tetragonal NaPdTl<sub>2</sub>F<sub>6</sub> (I4/mmm), (100) slab, 8.9 Å slab
functional: r2SCAN+SOC
density of states within about 0.2 eV of the Fermi level: 0.519 states/eV per atom

orthorhombic Sc<sub>3</sub>GaO (Cmcm)
functional: GAM
density of states within about 0.2 eV of the Fermi level: 0.711 states/eV per atom

monoclinic Ca<sub>2</sub>In<sub>2</sub>Bi<sub>3</sub> (C2/m), (100) slab, 8.1 Å slab
functional: DFT (PBEsol)
density of states within about 0.2 eV of the Fermi level: 0.633 states/eV per atom

tetragonal Mg<sub>2</sub>Pd (I4/mcm), (100) slab, 9.5 Å slab
functional: r2SCAN+SOC
density of states within about 0.2 eV of the Fermi level: 0.395 states/eV per atom

Sc4AgCu2Ga (R-3m)
functional: r2SCAN meta-GGA
density of states within about 0.2 eV of the Fermi level: 0.701 states/eV per atom

delta-chromium
functional: HSE06 hybrid DFT
density of states within about 0.2 eV of the Fermi level: 0.286 states/eV per atom

trigonal Ni<sub>2</sub>AuCuSn<sub>4</sub> (P-3m1)
functional: WC
density of states within about 0.2 eV of the Fermi level: 0.436 states/eV per atom

hexagonal Hf<sub>3</sub>Ir<sub>2</sub>RhAl<sub>3</sub> (P-62m), (10-10) slab, 18.6 Å slab
functional: r2SCAN+rVV10
density of states within about 0.2 eV of the Fermi level: 0.574 states/eV per atom

rhombohedral Rh<sub>4</sub>NiSi<sub>2</sub> (R-3m), (10-11) slab, 10.3 Å slab
functional: r2SCAN+rVV10
density of states within about 0.2 eV of the Fermi level: 0.609 states/eV per atom
spin polarisation near the Fermi level: -12.82 %
largest spin moment on one atom: 0.954 μB

tetragonal Zr<sub>4</sub>MnRh<sub>3</sub> (P4/mmm), (110) slab, 6.8 Å slab
functional: HSE06 hybrid DFT
remark: doubtful
density of states within about 0.2 eV of the Fermi level: 0.483 states/eV per atom

IrRh4 (I4/m), (110) surface, 4.2 Å film
functional: DFT-LDA
density of states within about 0.2 eV of the Fermi level: 2.326 states/eV per atom

tetragonal Ti<sub>6</sub>C<sub>2</sub>O (P4<sub>2</sub>/mnm), (001) slab, 18.3 Å slab
functional: rMS-RPBEl
density of states within about 0.2 eV of the Fermi level: 0.670 states/eV per atom

hexagonal Mg<sub>4</sub>IrPtAl<sub>2</sub> (P-6m2)
functional: SG4
density of states within about 0.2 eV of the Fermi level: 0.431 states/eV per atom

Zr<sub>4</sub>NS, (110) thin film, thickness ≈ 8 Å, indexed as {100} in the underlying tetragonal cell
functional: HSE06 hybrid DFT
density of states within about 0.2 eV of the Fermi level: 0.681 states/eV per atom

VZnGa2 (I-4m2), (100) surface, 9.1 Å film
functional: DFT (PBEsol)
density of states within about 0.2 eV of the Fermi level: 0.736 states/eV per atom
spin polarisation near the Fermi level: -2.19 %
largest spin moment on one atom: 1.597 μB

cubic ScZrRuCo (F-43m), (110) slab, 4.5 Å slab
functional: r2SCAN meta-GGA
density of states within about 0.2 eV of the Fermi level: 0.703 states/eV per atom

tetragonal CoNiCu (P4mm), (110) slab, 5.2 Å slab
functional: optB88-vdW
density of states within about 0.2 eV of the Fermi level: 1.415 states/eV per atom
spin polarisation near the Fermi level: -75.52 %
largest spin moment on one atom: 1.855 μB

tetragonal CeFe2P2 (No. 139)
functional: DFT (PBEsol)
density of states within about 0.2 eV of the Fermi level: 0.904 states/eV per atom

tetragonal TiV<sub>3</sub> (P4/nmm)
functional: r2SCAN+rVV10
density of states within about 0.2 eV of the Fermi level: 1.635 states/eV per atom

TaSn2 (I4/mcm), (101) surface, 4.3 Å film
functional: r2SCAN meta-GGA
remark: doubtful: the cells may differ in a second way, such as a distortion that only some of them made, so their differences needn't come from the stated change
density of states within about 0.2 eV of the Fermi level: 0.705 states/eV per atom

Nb<sub>4</sub>W<sub>3</sub>Mo<sub>4</sub>, (110) thin film, film thickness ~9 Å, plane indexed on the ordered lattice, Cr replacing the outermost W atoms
functional: r2SCAN meta-GGA
density of states within about 0.2 eV of the Fermi level: 0.773 states/eV per atom

tetragonal HfTiCu (P4/nmm), (100) slab, 7.6 Å slab
functional: HSE06 hybrid DFT
density of states within about 0.2 eV of the Fermi level: 0.572 states/eV per atom

orthorhombic TiCoAs (Pnma), (010) slab, 3.7 Å slab
functional: r2SCAN+rVV10
density of states within about 0.2 eV of the Fermi level: 1.043 states/eV per atom

hexagonal Sc<sub>3</sub>Pt<sub>3</sub>CuGe<sub>2</sub> (P-62m), (10-10) slab, 22.7 Å slab
functional: vdW-DF2
density of states within about 0.2 eV of the Fermi level: 0.583 states/eV per atom